Computed values

| formula | case | functional | remark | change in the vacuum level from the unmodified surface, with potentials aligned deep in the slab [eV] |
|---|---|---|---|---|
| OH-bearing a-SiO2 + 5.5 HF(ads)/nm² in a rearranged geometry | 1.45 nm² cell | RPBE//r2SCAN+rVV10 | a rebuilt layer, which a real surface needn't reach; one patch of a glass that a learned potential made | 0.62 |
| reconstructed hydroxylated tetragonal SrTiO3(001) with SrO termination, μ2-OH bridging two Sr plus lattice OH, after substitution of 3.3 OH/nm² by F | 1.21 nm² cell | r2SCAN+rVV10 | - | 1.16 |
| fluorinated anatase TiO2(101), with 5.2 terminal F and 5.2 bridging F per nm², after adsorbing 1.7 HF per nm² | 1.16 nm² cell | rev-vdW-DF2//r2SCAN+rVV10 | a rebuilt layer, which a real surface needn't reach | -0.80 |
| initially bare α-Al2O3(1-102), after adsorbing 1.6 HBr per nm² | 1.22 nm² cell | HSE06//r2SCAN+rVV10 | - | 1.03 |